HSE06 hybrid DFT predicts that near-interfacial V_O in an amorphous HfO₂/In₂O₃ bilayer, both layers amorphous (2.0 Å into the amorphous HfO2 from interface 1, at a site bonded to 3 Hf + 1 In) (remark: one site in one model; shallow levels aren't counted; a lower state of another sort isn't counted; a lower structure may be missing) has a charge state stable throughout the band gap of amorphous In₂O₃ of 2 e.